Task: estimate the PBEsol result for hexagonal CaScS$_{2}$ in #194.
Answer: energy of formation -2.05 eV/atom

Q: What does HSE06 give for cubic K$_{6}$OTe$_{2}$ in #225?
A: The energy of formation is -1.08 eV/atom.